Calculated properties

compound; symmetry; case; method; remark; result
bare monoclinic ZrO2(001); -; ordered monolayer of the carboxylic acid C9H18O2 (R-COOH → RCOO* + H*, R = octyl, H* on a surface anion), 3.73 molecules per nm², 1 per cell; rev-vdW-DF2; "this kind of calculation missed its lab check; such tilts were far too large; includes a rearrangement of the surface"; tilt of the tails from the surface normal 50 degrees
wurtzite ZnO; P63mc; Li on Zn's site next to N on O's site, charge -1, spin 1/2, about C3v symmetry, nucleus: Zn with 4 O at 1.97 to 2.00 Å, 2.99 Å from the atom with the most spin; HSE06 hybrid DFT; the isotropic part lacks core polarization; "principal ⁶⁷Zn hyperfine value (smallest in size) -3.88 MHz; principal ⁶⁷Zn hyperfine value (middle in size) -4.80 MHz; principal ⁶⁷Zn hyperfine value (largest in size) -4.80 MHz"
the reaction Ru(dmbd)(CO)3* → Ru(CH3C(CH)C(CH2)CH3)(CO)3* + H* on Ru(10-15) precovered with 11.8 H per nm²; -; 1.69 nm² cell, dmbd: 2,3-dimethylbutadiene; r2SCAN+rVV10//rev-vdW-DF2; the same calculation in rev-vdW-DF2 missed its lab check on clean surfaces' barriers; energy of the transition state relative to the gas-phase reactant -2.59 eV
reaction Ti(CH3)2Cp2* → Ti(CH3)Cp2* + CH3* on Si-terminated C54-TiSi2(111) precovered with 2.8 (Cp) per nm²; -; cell cross-section 1.82 nm^2; harmonic transition-state theory on rev-vdW-DF2; "this method missed its lab check on clean surfaces' barriers; any barrier to entering the layer is left out; no saddle, and the path may rise further; may be too fast, as any rise to the separated fragments isn't counted"; log10 of the reaction probability per collision from the gas (300 °C, if the layer doesn't block it) -0.8
tetragonal TiAlN₂; I4₁/amd, tetragonal; B bound to the Al vacancy; r2SCAN meta-GGA; "not checked against measurements; the lone vacancy reconstructs, with one Ti atom moved from its own site to a site of Al"; "log10 of the vacancies per host atom needed to trap half of the B (100 °C) -55.6; log10 of the vacancies per host atom needed to trap half of the B (400 °C) -30.8; log10 of the vacancies per host atom needed to trap half of the B (800 °C) -19.4"
AlN; -; chromium at the aluminum position, 1×10^20 uncharged defects per cm³, each with 3 unpaired electrons; PBEsol (partly with r2SCAN force constants) + T-matrix and Boltzmann transport; "the same calculation in r2SCAN missed its lab check; leaves out scattering by the defect's spin or reorientation; from a small supercell, whose images affect the defect strongly; the force constants are rough; sensitive to a small gap between the defect's levels"; "mean phonon-defect scattering rate from the force-constant change alone (2 THz) 4.9 ns⁻¹; mean phonon-defect scattering rate from the force-constant change alone (3 THz) 46 ns⁻¹; mean phonon-defect scattering rate from the force-constant change alone (4 THz) 160 ns⁻¹; mean phonon-defect scattering rate from the force-constant change alone (6 THz) 100 ns⁻¹; mean phonon-defect scattering rate from the force-constant change alone (8 THz) 60 ns⁻¹; mean phonon-defect scattering rate from the force-constant change alone (12 THz) 36 ns⁻¹"
B–O bond breaking by OH⁻(aq) in the B(OH)₂-OSi(OH)₃ cluster model of borosilicate glass; -; associative pathway, 2 additional explicit waters, etchant concentration 1 mol/L; DLPNO-CCSD(T)/CBS//B3LYP-D4 plus ωB97M-V/SMD solvation; this method missed its lab check; "Gibbs energy of the reactant complex relative to the separated reactants (25 °C) -39.4 kJ/mol; Gibbs energy of the first transition state relative to the separated reactants (B-O forms, 25 °C) 9.7 kJ/mol; Gibbs energy of the first intermediate relative to the separated reactants (adduct, 25 °C) 8.7 kJ/mol; Gibbs energy of the second intermediate relative to the separated reactants (adduct, 25 °C) -40.0 kJ/mol; Gibbs energy of the third transition state relative to the separated reactants (B-O breaks, 25 °C) 11.8 kJ/mol; Gibbs energy of the product complex relative to the separated reactants (25 °C) -34.0 kJ/mol"
bare Al(111); -; "C atom (in C2H6Al; bonded to 3 H and Al; one of 2 alike) of the adsorbed product of the step AlHMe2 → AlMe2* + H*, coverage 0.91 per nm²"; RPBE ΔSCF on r2SCAN+rVV10 geometries; "not checked against measurements; the product may have lower forms"; core-level C 1s binding-energy shift (relative to C bonded to 3 H and Al in gaseous AlHMe2, after adding the adsorbate-free surface's work function) -2.30 eV
bilayer of GaSe-type GaInSe2 (Se-In-Ga-Se from the bottom) on ZrSe2 in AbC BaaB stacking; -; site letters run upward, cations lowercase and anions uppercase, layers constrained to equal in-plane lattice constants; r2SCAN+rVV10; not checked against measurements; "energy relative to AbC AccA stacking 14.63 meV per unit cell; interlayer spacing between the facing atomic planes 3.219 Å; electrostatic potential step (vacuum above minus below) 263.3 mV; interlayer shear mode of rigid layers 10.8 cm-1; interlayer breathing mode of rigid layers 26.3 cm-1; electron transfer from the lower layer to the upper 0.80 ×10¹² cm⁻²"
aminated monoclinic HfO₂(001) (bridging NH₂: 3.8 nm⁻², bridging OH: 3.8 nm⁻²); -; O atom (bonded to C) of intact adsorbed CO, θ = 0.95 nm⁻²; r2SCAN on r2SCAN+rVV10 geometries; the surface is metastable, as it has a lower form; Bader charge of O (ground state) -1.13 e
melt-quenched amorphous InGaZnO₄ (quench rate 3 K/ps); -; "O atom (bonded to 1 In, 1 Ga and 2 Zn; 3.12 Å from the defect) at an O vacancy holding one H (charge -1; as H on metal; the missing O was bonded to 1 In, 1 Ga and 2 Zn; nearest metals Zn at 1.3 Å, Ga at 1.9 Å, Zn at 1.9 Å, In at 2.6 Å and Ga at 3.2 Å)"; r2SCAN meta-GGA; "such values missed their lab check; a learned potential made the glass; it may ionize in a larger cell; metals trap two of the electrons, and in HSE06 such forms are almost never as stable as charge +1"; "quadrupole coupling C_Q of ¹⁷O -1.40 MHz; field-gradient asymmetry η 0.49"
HfO₂ (polar orthorhombic Pca2₁) doped with Tm on 12.5% of the cation sublattice and charge-balanced by vacancies on 3.12% of O sites; -; stress-free, one Hf₂₈Tm₄O₆₂ SQS, most favourable unconstrained ferroelectric reversal path identified in a cell of 32 f.u.; r2SCAN meta-GGA; not checked against measurements; switching barrier 35.3 meV per formula unit
gaseous TiCp(NMe2); -; name: (cyclopentadienyl)(dimethylamido)titanium; binary-encounter-Bethe (BEB) theory on G0W0 levels//ωB97X-D3(BJ); not checked against measurements; "electron-impact ionization rate coefficient (Maxwellian electrons, kT = 2 eV) 1.9e-15 m³/s; electron-impact ionization rate coefficient (Maxwellian electrons, kT = 3 eV) 1e-14 m³/s; electron-impact ionization rate coefficient (Maxwellian electrons, kT = 5 eV) 4.8e-14 m³/s; electron-impact ionization rate coefficient (Maxwellian electrons, kT = 10 eV) 2.1e-13 m³/s"
4H-SiC; -; scandium–vacancy complex (Sc_Si–V_C), hk configuration, C(h) and Si(k) sites, total magnetic moment 0 μ_B for q = +1 and 1 μ_B for q = 0; DD-r2SCAN; "from an extrapolated curve; such barriers missed their lab check, and real ones can be far lower"; classical capture barrier from the configuration-coordinate curves (electron capture at charge +1) 1.10 eV
H⁺ release from aqueous [Sr(HSO₄)(H₂O)₇]⁺ to form dissolved [Sr(SO₄)(H₂O)₇]; -; ligand, in any protonation state: sulfate; ωB97M-V/SMD//B3LYP-D4 with 12 explicit outer waters; "this method missed its lab check; the method's mean absolute error on like measurements is 1.6 log units"; "pKa at 25 °C 0.6; standard Gibbs energy of reaction at 25 °C 3.5 kJ/mol"
amorphous 2:3:1 indium-gallium-zinc oxide; -; "O atom (bonded to 3 Ga; 2.92 Å from the defect) at interstitial H (charge +1; as a hydroxyl; nearest metals Ga at 2.3 Å, Ga at 2.5 Å, Ga at 2.5 Å, Ga at 2.9 Å and Zn at 3.0 Å)"; r2SCAN meta-GGA; "such values missed their lab check; a learned potential made the glass; includes a lasting rearrangement of the glass"; "quadrupole coupling C_Q of ¹⁷O 5.94 MHz; field-gradient asymmetry η 0.10"
fluorinated monoclinic ZrO2(-111), with 18.0 F per nm²; -; "reaction Zr* + 4 F* + 2 Zn(C2H5)2(g) → Zr vacancy + ZrF2(C2H5)2(g) + 2 ZnF(C2H5)(g) at a top Zr atom (originally bonded to 6 F; already out on the surface, 6.4 Å from its lattice site), in a rebuilt form of the surface, 1.33 nm² cell"; RPBE//r2SCAN+rVV10; "r2SCAN+rVV10 missed its lab check on which materials etch; the surface has many rebuilt forms, and lower ones may exist; the surface is metastable, as it has a lower form"; overall reaction energy per atom removed 3.43 eV
rhombohedral InGaZnO₄ (R3m) with Pb substituting for 25% of the Zn (3.1×10²¹ dopants per cm³); -; crystal with separate Ga and Zn layers, neutral dopants in a periodic supercell, undoped r2SCAN lattice parameters, Cs site symmetry, without SOC; LAK on r2SCAN geometries; "not checked against measurements; the host is distorted throughout the cell"; calculated gap between the doped cell's filled and empty bands (at the sampled k-points) 1.480 eV
HCl-exposed β-Si₃N₄(10-10) with 4.5 NH₂/nm² and 4.5 NH/nm², after 4.5 HCl/nm² had adsorbed; -; reaction HCl(g) → HCl(surface, split or whole), 1.32 nm^2 surface supercell; r2SCAN+rVV10; not checked against measurements; "mean reaction energy (from zero up to this coverage) -1.23 eV; mean reaction energy (from 3.0 per nm² up to this coverage) -1.08 eV"
rhombohedral Pb₂ZrTiO₆; R3m, rhombohedral; platinum at an interstitial site; HSE06 hybrid DFT; "a lower state may be missing; spin-orbit coupling matters here, and is left out; less sure for a partly filled d or f shell; a charge may not be stable; the host's gap is unsure; this method missed its lab check"; "transition level above valence band (+4/+3) 1.11 eV; transition level below conduction band (+4/+3) 2.81 eV; transition level above valence band (+3/+2) 1.14 eV; transition level below conduction band (+3/+2) 2.78 eV"
Sn single atom on free-standing 1H-phase MoS₂ monolayer with one Re dopant occupying one Mo site; -; at the relaxed adatom position; r2SCAN+rVV10; -; "Bader charge of Sn 0.38 e; Hirshfeld moment of Sn 1.22 μB; net spin moment 1 μB; shortest Sn-S distance 2.51 Å"
amorphous In-Ga-Zn oxide (In:Ga:Zn = 1:2:1); -; "Ga atom (bonded to 4 O and 1 H; to 4 O without the defect; 2.20 Å from the defect) at an O vacancy with one H 3.5 Å away (charge -1; as H on metal; the missing O was bonded to 1 In and 2 Ga; the metals nearest to the vacant site are In at 1.5 Å, Ga at 1.7 Å, In at 2.6 Å, Ga at 2.9 Å and Ga at 3.2 Å)"; r2SCAN meta-GGA; "not checked against measurements; a learned potential made the glass; metals trap two of the electrons, and in HSE06 such forms are almost never as stable as charge +1; without the cell's charged background, about 0.2 eV higher per unit of positive charge; with the core hole its sign may differ"; "initial-state Ga 1s binding-energy shift (relative to its element's mean in the defect-free film) 0.18 eV; initial-state Ga 1s binding-energy shift (relative to the same atom without the defect) 0.26 eV"
α-quartz SiO₂; -; zirconium–hydrogen complex (Zr_Si–Hᵢ), overall spin moment 1 μB when the defect charge is 0, 0 μB when it is -1, metastable arrangement when it is 0; r2SCAN + one-dimensional multiphonon theory with HSE06 coupling; "one charge is never the lowest (negative U); one vibration describes it poorly; other routes probably dominate; depends on where the coupling is taken; such values missed their lab check badly, and real capture can be far faster"; direct multiphonon capture cross-section at 300 K (hole capture at charge -1) 3.6e-15 cm²
Ga-Zn-O in the amorphous phase (Ga:Zn at. ratio 2:1); -; "Ga atom (with a share of the trapped electrons; neighbours O at 1.85, 1.86 and 1.93 Å; nearest metal Ga at 2.47 Å; 4.62 Å from the defect) at interstitial H (charge -1; as a hydroxyl; nearest metals Ga at 2.5 Å, Ga at 2.7 Å, Ga at 3.1 Å, Ga at 3.3 Å and Ga at 3.3 Å)"; LAK ΔSCF on r2SCAN geometries; "not checked against measurements; a learned potential made the glass; metals trap two of the electrons; includes a lasting rearrangement of the glass; without the cell's charged background, about 0.2 eV higher per unit of positive charge"; core-level Ga 2p binding-energy shift (relative to its element's mean in the defect-free film) -0.28 eV